## Bi2AuCa(100) (space group P4/nmm, no. 129), 11.7 Å thick film
DFT-PBEsol results
surface energy: 0.58 J/m2